Formula & System & Theory & Remark & Result \\
\hline
hydroxylated w-ZnO(0001) with a bridging OH coverage of 5.6 nm⁻² & surface O atom (bonded to H and 2 Zn; accepting an H bond from O; 0.2 Å above the adsorbate-free surface's top heavy atom) beside the adsorbed product of the step O-H* + InMe2(dmp) → O-InMe(dmp)* + CH4 (dmp = 3-dimethylaminopropyl), adsorption density 0.92 nm⁻² & r2SCAN+rVV10 & the slab has an unscreened polarization field; the product may have lower forms & oxygen–hydrogen bond length 0.96 Å; minimum O–Zn bond length 2.07 Å; longest O–Zn bond 2.08 Å; H···A hydrogen-bond length (accepted from O) 2.05 Å \\
hydroxyl-terminated bixbyite In$_{2}$O$_{3}$(111) with 3.4 bridging OH groups per square nanometer & surface O atom (bonded to H and In, and to Mg of the adsorbate; 0.7 Å above the adsorbate-free surface's top heavy atom) beside the adsorbed product of the step O-H* + MgCp2 → O-Mg(C5H5)* + CpH, adsorption density 0.56 nm⁻² & r2SCAN+rVV10 & the product may have lower forms & oxygen–hydrogen bond length 0.96 Å; oxygen–indium bond length 2.17 Å; O–Mg(ads) bond length 1.95 Å \\
SiO$_{2}$(101) (α-cristobalite, OSiMe3: 2.4 nm⁻², OH: 2.4 nm⁻²) & O atom (in a molecule with no bond to the surface; bonded to H and S; donating an H bond to O) of intact adsorbed MeSO3H, adsorption density 0.61 nm⁻² & r2SCAN+rVV10 & one of several forms of this termination & oxygen–hydrogen bond length 1.00 Å; oxygen–sulfur bond length 1.56 Å; H-bond distance between its own H and the accepting O atom 1.68 Å; height relative to the topmost heavy atom of the surface before adsorption -1.3 Å \\